First-principles data

At the HISS level, interstitial O in amorphous In-Ga-Zn oxide (In:Ga:Zn = 1:3:2) (at a site where it rests at charge 0 as a peroxide ion, with O bonded to Ga at 1.92 Å, Zn at 2.12 Å, and O bonded to Ga at 1.89 Å, Zn at 2.00 Å) (remark: a learned potential made the glass; not checked against measurements, and a related check on crystals missed; a single hole may be bound too weakly; one site in one model) shows an effective U parameter (correlation energy) of -0.87 eV.
At the HSE06 (relaxed in HSE06) level, an interstitial O2 molecule in amorphous In-Zn oxide (In:Zn = 5:1) (at a site beside a void where it rests at charge 0 as a triplet O2 molecule, with O bonded to In at 2.37 Å, In at 2.44 Å, and O bonded to no metal) (remark: a learned potential made the glass; not checked against measurements, and a related check on crystals missed; one site in one model; includes a lasting rearrangement of the glass) shows an effective U parameter (correlation energy) of 0.62 eV.
According to HSE06 hybrid DFT, an interstitial O2 molecule in amorphous In-Ga-Zn oxide (In:Ga:Zn = 1:2:1) (at a site beside a void where it rests at charge 0 as a triplet O2 molecule, with O bonded to no metal, and O bonded to no metal) (remark: a learned potential made the glass; not checked against measurements, and a related check on crystals missed; one site in one model) has an effective U parameter (correlation energy) of 0.48 eV.
At the r2SCAN meta-GGA level, a peroxide defect formed by hole self-trapping (charge state +2) in a-InGaZnO4 (cooling rate 270 K/ps) (on atoms within a few Å of an O site at the top of the valence band, originally bonded to Zn at 1.95 Å, In at 2.10 Å, Ga at 2.12 Å, Ga at 2.13 Å) (remark: a learned potential made the glass; not checked against measurements, and a related check on crystals missed; a single hole may be bound too weakly; one site in one model; includes a lasting rearrangement of the glass; the holes would rather be in the valence band) shows an effective U parameter (correlation energy) of 0.69 eV.
At the r2SCAN meta-GGA level, O vacancy near the amorphous Al2O3/amorphous SiO2 interface (4.4 Å into the amorphous Al2O3 from interface 1, at a site bonded to 3 Al) (remark: one site in one model; the same calculation in HSE06 missed its lab check) shows an effective correlation energy U_eff at charge state -1 of -0.10 eV.
At the r2SCAN meta-GGA level, N on O's site in amorphous In-Zn oxide (In:Zn = 1:5) (at an O site originally bonded to Zn at 1.94 Å, Zn at 1.96 Å, Zn at 1.96 Å, Zn at 2.03 Å) (remark: a learned potential made the glass; not checked against measurements, and a related check on crystals missed; a single hole may be bound too weakly; one site in one model) shows an effective U parameter (correlation energy) of 0.50 eV.
According to DD-PBE0, oxygen interstitial defect in a-Ga-Zn-O, Ga/Zn = 1/1 (at a site where it rests at charge 0 as a peroxide ion, with O bonded to Ga at 1.98 Å, Zn at 2.15 Å, and O bonded to Ga at 1.92 Å, Zn at 1.98 Å, Zn at 2.15 Å) (remark: a learned potential made the glass; not checked against measurements, and a related check on crystals missed; a single hole may be bound too weakly; one site in one model) has an effective U parameter (correlation energy) of -1.20 eV.
At the HISS level, interstitial O in amorphous In-Ga-Zn oxide (In:Ga:Zn = 3:2:1) (at a site where it rests at charge 0 as a peroxide ion, with O bonded to In at 2.11 Å, In at 2.34 Å, In at 2.56 Å, and O bonded to In at 2.17 Å, In at 2.26 Å, In at 2.31 Å) (remark: a learned potential made the glass; not checked against measurements, and a related check on crystals missed; a single hole may be bound too weakly; one site in one model; includes a lasting rearrangement of the glass) shows an effective U parameter (correlation energy) of -0.99 eV.
At the TASK level, O interstitial near the amorphous SiO2/amorphous InGaZnO4 interface (6.2 Å into the amorphous InGaZnO4 from interface 2, bonded to 1 In + 1 O + 1 Zn at charge +2, bonded to 2 Ga + 1 In + 1 Zn at charge -2) (remark: one site in one model; includes a wider rearrangement of the stack; the defect moves or rebonds away from this site; not converged with the cell's size; its depth differs with its charge; the same calculation in HSE06 missed its lab check) shows an effective correlation energy U_eff at charge state -1 of -0.36 eV.
At the r2SCAN meta-GGA level, interstitial H near the interface of HfO2 on In-terminated InP(001) (0.1 Å into the amorphous HfO2 from interface 2, the lower cation-terminated (001) face of InP against HfO2, bonded to 1 O at charge +1, bonded to 1 O at charge -1) (remark: one site in one model; includes a wider rearrangement of the stack; the H stays a proton, with its electrons on the stack's own atoms; the same calculation in HSE06 missed its lab check) shows an effective correlation energy U_eff at charge state 0 of -0.68 eV.
At the HISS level, V_O near the m-HfO2(001)/a-SiO2 interface (4.8 Å into the amorphous SiO2 from interface 1, at a site bonded to 2 Si) (remark: one site in one model; the same calculation in HSE06 missed its lab check) shows an effective correlation energy U_eff at charge state +1 of -0.71 eV.
At the DD-PBE0 level, interstitial O in amorphous In-Ga-Zn oxide (In:Ga:Zn = 2:1:1) (at a site where it rests at charge 0 as a peroxide ion, with O bonded to In at 2.25 Å, In at 2.38 Å, In at 2.43 Å, and O bonded to In at 2.27 Å, Ga at 2.34 Å, In at 2.47 Å) (remark: a learned potential made the glass; not checked against measurements, and a related check on crystals missed; a single hole may be bound too weakly; one site in one model; includes a lasting rearrangement of the glass) shows an effective U parameter (correlation energy) of -0.48 eV.
At the HISS level, a missing O atom near the interface of Al2O3 on In0.5Ga0.5As(001) terminated by cations (5.8 Å into the amorphous Al2O3 from interface 2, the lower cation-terminated (001) face of In0.5Ga0.5As against Al2O3, at a site bonded to 3 Al) (remark: one site in one model; a nearby site is lower; a lower state of another sort isn't counted; not converged with the cell's size; a lower structure may be missing; the same calculation in HSE06 missed its lab check) shows an effective correlation energy U_eff at charge state +1 of -0.03 eV.
According to HSE06 (relaxed in HSE06), O interstitial in amorphous In-Ga-Zn-O (In:Ga:Zn = 2:1:2) (mean over sites) (remark: a learned potential made the glass; not checked against measurements, and a related check on crystals missed) has an effective U parameter (correlation energy) of -0.87 eV.
According to HSE06 hybrid DFT, the peroxide state of self-trapped holes (charge +2) in amorphous In-Ga oxide with cation ratio In:Ga = 2:1 (on atoms within a few Å of an O site at the top of the valence band, originally bonded to Ga at 1.88 Å, In at 2.09 Å, In at 2.55 Å) (remark: a learned potential made the glass; not checked against measurements, and a related check on crystals missed; a single hole may be bound too weakly; one site in one model) has an effective U parameter (correlation energy) of -0.72 eV.
According to HISS, a silicon dangling bond with three silicon back bonds near the interface of aluminum-doped HfO2 on SiO2/Si(001) (0.7 Å into the Si from interface 4, the lower (001) face of Si against SiO2) (remark: one site in one model; the same calculation in HSE06 failed its lab check) has an effective correlation energy U_eff at charge state 0 of 1.13 eV.